Calculated properties

Calculations on the ligand transfer Cl* + Hacnac → acnac* + HCl (acnac = 4-iminopent-2-en-2-olate), which hands acnac to a top Mg atom (originally bonded to 5 Cl) on (10-14) MgCl2 surface (1.56 nm² cell) with HSE06-D3(BJ)//r2SCAN+rVV10 (remark: r2SCAN+rVV10 missed its lab check on barriers; the product has a lower form) yield a maximum energy climb along the path through desorption, from any state to a later one of 2.06 eV.

Calculations on the reaction O-In(NMe2)2* + H2O → O-In(NMe2)(OH)* + HNMe2 (co-reactant's ligand exchange; following O-H* + In(NMe2)3 → O-In(NMe2)2* + HNMe2; the grafted In is bonded to one O and two OH of the surface) on hydroxylated (010) surface of β-Ga2O3 with terminal and bridging OH densities of 5.8 and 5.8 nm⁻², respectively (1.37 nm² cell) with rev-vdW-DF2//r2SCAN+rVV10 (remark: r2SCAN+rVV10 missed its lab check on barriers; a barrierless path may exist; a higher saddle may lie on the way; other bonds change too; the path ends above the lowest product, and the step's own rise may be far lower; the saddle covers only a later part of the step) yield an overall barrier height, largest energy difference between any state and a later, higher one, counting desorption of 1.06 eV.

Calculations on the ligand transfer F* + Al(C2H5)3 → C2H5* + AlF(C2H5)2, which hands C2H5 to a top Al atom (originally bonded to 2 O and 2 F) on amorphous-phase Al2O3, θ(F) = 7.2 nm⁻² (1.11 nm² cell) with HSE06-D3(BJ)//r2SCAN+rVV10 (remark: r2SCAN+rVV10 missed its lab check on barriers; a higher saddle may lie on the way; a more strongly bound state lies off this path; one patch of a glass that a learned potential made; the surface is metastable, as it has a lower form) yield a maximum energy climb along the path through desorption, from any state to a later one of 1.54 eV.

With rev-vdW-DF2, we obtain for outward diffusive transport of oxygen at the stepped (211)-oriented Ir surface (the most weakly bound atom of an adsorbed layer of 5.5 O atoms/nm² (4 per cell), with the others left on the surface, from its most stable site 2.15 to 4.3 Å deep to that up to 2.15 Å deep) (remark: not checked against measurements) an Ea (overall, without ZPE) of 2.02 eV, a barrier zero-point correction ΔZPE of -0.04 eV and a kinetic prefactor (300 °C) of 1e+13 s⁻¹.

Calculations on O out-diffusion at the Si-terminated C49-TiSi2(021) surface (axes a < c < b, 1.2 O atoms/nm², from its most stable site up to 2.37 Å deep to that on the surface) with RPBE on rescaled rev-vdW-DF2 geometries (remark: not checked against measurements; the real surface would probably be partly covered by its own adatoms; metastable, as a structure with a displaced host atom lies lower; the saddle leads to a state with a displaced host atom) yield an Ea (overall, without ZPE) of 0.30 eV.

Calculations on B out-diffusion at the Mo/Si-terminated (110) face of tetragonal MoSi2 (1.9 B atoms/nm², from its most stable site 2.15 to 4.3 Å deep to that up to 2.15 Å deep) with r2SCAN+rVV10 on rescaled rev-vdW-DF2 geometries (remark: not checked against measurements; a lower minimum on the inner side makes the barrier from there higher; the saddle leads to a state with a displaced host atom) yield an Ea (overall, without ZPE) of 1.30 eV.

Calculations on diffusion of N toward the bulk at the Si/Ti-terminated TiSi(210) surface (axes b < c < a, the most weakly bound atom of an adsorbed layer of 5.1 N atoms/nm² (5 per cell), with the others left on the surface, from its most stable site on the surface to that up to 2.15 Å deep) with rev-vdW-DF2 (remark: not checked against measurements) yield an Ea (overall, without ZPE) of 1.14 eV, a barrier zero-point correction ΔZPE of -0.02 eV and a kinetic prefactor (300 °C) of 5.6e+12 s⁻¹.

With rev-vdW-DF2//r2SCAN+rVV10, we obtain for the ligand transfer F* + SiFCl3 → Cl* + SiF2Cl2, which hands Cl to a top La atom (originally bonded to 9 F) on (0001) LaF3 surface (1.33 nm² cell) (remark: r2SCAN+rVV10 missed its lab check on barriers; a lower path may exist; a more strongly bound state lies off this path; other bonds change too) a maximum energy climb along the path through desorption, from any state to a later one of 0.39 eV.

With rev-vdW-DF2, we obtain for outward B diffusion at Rh(110) (1.6 B atoms/nm², from its most stable site up to 2.15 Å deep to that on the surface) (remark: not checked against measurements; a host atom moved far off its site) an Ea (overall, without ZPE) of 0.19 eV, a barrier zero-point correction ΔZPE of -0.01 eV and a kinetic prefactor (300 °C) of 5.3e+12 s⁻¹.

Calculations on inward transport of hydrogen atoms at the (100)-oriented tungsten surface (1.2 H atoms/nm², from its most stable site on the surface to that up to 2.15 Å deep) with rev-vdW-DF2 (remark: this method missed its lab check) yield an Ea (overall, without ZPE) of 1.65 eV, a barrier zero-point correction ΔZPE of 0.03 eV and a kinetic prefactor (300 °C) of 7.6e+12 s⁻¹.

Calculations on the etch step *Ti + *OH + HCl(g) → *Ti-Cl + H2O(g) (HCl turning OH into H2O) on anatase TiO2(001) with 4.7 terminal OH groups per nm², hydroxylated (1.28 nm² cell) with RPBE//r2SCAN+rVV10 (remark: not checked against measurements; a better way to the gas may need less) yield a maximum energy climb along the path through desorption, from any state to a later one of 1.72 eV.

Calculations on outward H diffusion at Pt(111) (the most weakly bound atom of an adsorbed layer of 10.6 H atoms/nm² (5 per cell), with the others left on the surface, from its most stable site 2.15 to 4.3 Å deep to that up to 2.15 Å deep) with RPBE on rescaled rev-vdW-DF2 geometries (remark: not checked against measurements) yield an Ea (overall, without ZPE) of 0.06 eV.